DFT-PBEsol run on elemental rhodium, structure optimized with r2SCAN finished: average Fermi velocity = 6.71 ×10⁵ m/s
r²SCAN ΔSCF on r²SCAN+rVV10 geometries run on hydrogen-passivated Si₀.₅Ge₀.₅(100)-2×1 surface (one H on each dimer atom), surface Si atom (bonded to Si and 2 Ge, and to O of the adsorbate; 0.1 Å below the adsorbate-free surface's top heavy atom) beside reacted HCOOH (turned into CH3O2 (with H from the slab, on Si)), surface coverage 0.82 nm⁻² (remark: one random arrangement of the alloy; other products may be lower) finished: binding energy Eb of the silicon 2p3/2 level with respect to the vacuum level of the surface without adsorbates (calibrated to one measured line) = 104.78 eV, EB(Si 2p3/2) − EB(substrate Si 2p3/2) = 0.83 eV, Si 2p3/2 core-level shift excluding final-state screening, relative to the same line of the substrate = 0.48 eV, final-state contribution to the Si 2p3/2 core-level shift relative to the substrate peak = 0.35 eV
DFT-HSE06 run on 4H-carborundum, P atom occupying a Si lattice site paired with H at an interstitial site (P_Si–Hᵢ), h configuration on the Si sublattice, M(q = +2) = 0 μ_B, M(q = +1) = 1 μ_B, with the q = +2 state metastable (remark: one charge is never the lowest (negative U); the pair isn't bound at some charges; one vibration describes it poorly; from an extrapolated curve; such values missed their lab check) finished: Huang–Rhys factor for lattice relaxation after the charge-state change +2 → +1, evaluated in charge state +1 = 15
DFT-HSE06 run on P on Si's site with added H near the interface of HfO2/SiO2 on Si0.75Ge0.25(001) strained to Si, d = 3.1 Å into Si₀.₇₅Ge₀.₂₅, measured from interface 1 (SiO₂ on the upper (001) face of Si₀.₇₅Ge₀.₂₅) (remark: one site in one model; the passivant doesn't stay bonded at the defect) finished: net spin moment, q = +2 = 0.00 μ_B
ωB97M-V//ωB97X-D3(BJ) run on gas-phase ion-pair formation e⁻ + MgH(OMe) → Mg(OMe)⁺ + H⁻ + e⁻ (remark: not checked against measurements) finished: 0 K thermochemical limit for the reaction = 9.60 eV
optB88-vdW//rev-vdW-DF2 run on CHCHC(C)O on the (321) surface of molybdenum (remark: the same calculation in rev-vdW-DF2 missed its lab check) finished: formation energy referenced to gas-phase CH₄, H₂O and H₂ = 2.50 eV
PBEsol + Boltzmann transport with electron-phonon scattering run on LuRu in Pm3̄m (remark: the same calculation in r2SCAN missed its lab check on Hall coefficients for a constant mean free path) finished: ordinary Hall effect (OHE) coefficient at 295 K (weak field, negative for electrons) = 1.15 ×10⁻¹⁰ m³/C, 295 K carrier Hall mobility (phonon scattering only) = 12 cm²/Vs
optB88-vdW//r²SCAN+rVV10 run on amorphous Si3N4 with 4.3 NH2 and 4.3 NH per nm², reaction N-H* + HfCp2Me2 → N-Hf(C5H5)Me2* + CpH (HfCp2Me2 = bis(cyclopentadienyl)dimethylhafnium), 1.16 nm² cell (remark: not checked against measurements; its edge-sharing tetrahedra may be unusually reactive; one patch of a glass that a learned potential made; the slab has a lower form) finished: reaction energy with the products still adsorbed, referenced to the separated reactants = -0.15 eV, reaction energy to the fully separated products, referenced to the separated reactants = 0.24 eV, byproduct desorption energy, E_des = 0.39 eV
ωB97M-V/C-PCM//B3LYP-D4 run on reaction HF + SiF₂(NH₂)₂ → NH₃ + SiF₃(NH₂) in aqueous solution, 1 molar in pure water, molecules treated as undissociated, explicit solvent omitted (remark: checked against only a few measurements) finished: reaction free energy at 25 °C = -66.0 kJ/mol
DFT-PBEsol run on zinc blende AlN doped with 41.7% Er on the cation sites, stress-free, Al₂₈Er₂₀N₄₈ SQS supercell, one configuration (remark: not checked against measurements) finished: relative energy with respect to the wurtzite phase = 98.0 meV per formula unit
CCSD(T)//PBE0-D3(BJ) run on gas-phase reaction Ta(NtBu)(NH2)3 → Ta(NtBu)(NH2)2 + NH2 (remark: not checked against measurements) finished: bond-breaking enthalpy at 298 K = 423.9 kJ/mol
transition-state theory on r²SCAN+rVV10 run on clean platinum (111) surface, reaction Hf(NMe2)4 → Hf(NMe2)3* + NMe2* (Hf(NMe2)4 = tetrakis(dimethylamido)hafnium), 1.07 nm² supercell, gas pressure 10 Pa (remark: this method missed its lab check on sticking probabilities; a higher saddle may lie on the way; crowded by its periodic images; its electronic state is in doubt; the product can fall back, so it assumes a further step that takes 1 s; with estimated vibrations) finished: lg(r_net / s⁻¹) per site, competing pathways excluded, T = 150 °C = -3.6, lg(r_net / s⁻¹) per site, competing pathways excluded, T = 250 °C = -2.7, lg(r_net / s⁻¹) per site, competing pathways excluded, T = 350 °C = -2.0, lg(r_net / s⁻¹) per site, competing pathways excluded, T = 450 °C = -1.5